DFT results

- Ga3Al3P4Sb2 (P3m1): PET-OMAD-S (machine-learned potential) elastic modulus C44 31.20 GPa, VRH Poisson's ratio 0.287, empirical-model Hv 4.992 GPa, longitudinal wave speed c_L in a polycrystal 5.278 km s⁻¹, polycrystalline transverse sound velocity 2.885 km s⁻¹, Debye temperature from elastic constants 337.3 K